Simulation summary

Task: estimate the HSE06 result for Al4Ni3Fe in No. 123 (+1.2% biaxial strain in the (100) plane).
Answer: calculated Eg 0.00 eV

Q: What does TM give for Pd4Si in Cmmm?
A: The ΔHf is -0.46 eV atom⁻¹.